DFT results

Crystal; Space group; Functional; Remark; Mixing energy relative to LiBiO₃ and NaBiO₃ in the R3̄c structure [meV per atom]
rhombohedral NaLiBi₂O₆; R32, No. 155; LDA (VWN); doubtful: it includes the strain energy of another functional's geometry; 23.16